## Al₈YZr₃ (R3m, No. 160)
r²SCAN results
incompressibility: 110 GPa

## As₂BaO₈Sr₂ (R3̄m, No. 166)
r2SCAN shifted to the HSE06 gap results
ordinary-ray index of refraction at a wavelength of 589 nm: 1.79
refractive index n in the crystallographic c direction at λ = 589 nm: 1.81

## Ba₃O₉Ta₂Yb (P3̄m1, No. 164)
r²SCAN results
Bader partial charge averaged over Ba sites: 1.58 e
Bader partial charge averaged over Yb sites: 1.78 e
Bader partial charge averaged over Ta sites: 2.91 e
Bader partial charge averaged over O sites: -1.37 e

## Ta2GaC (R-3m)
r²SCAN results
minimum Ta–C interatomic distance: 2.17 Å
minimum Ta–Ga interatomic distance: 2.85 Å

## TiW (Cmmm, No. 65)
r²SCAN results
total spin moment (SOC included): 0.32 μB per formula unit

## F₂GeH₄N₂ (C2/m, No. 12)
r2SCAN+SOC results
spin splitting of the valence band: 0.00 meV
coefficient α of the SOC-induced valence-band spin splitting: 0.00 eV Å
conduction-electron spin splitting: 0.00 meV
conduction band spin splitting parameter α_c: 0.00 eV Å

## Ca2AlGeP (P21/m)
r2SCAN shifted to the HSE06 gap results
refractive index for 589 nm light polarised parallel to the b-axis: 3.97
principal index of refraction at λ = 589 nm with vibration direction 40° from c: 4.07
principal refractive index at 589 nm (44° from a): 4.18

## C₁₃H₁₅Cl₂NO (P2₁, No. 4)
r2SCAN+rVV10 results
volume: 10 Å^3/atom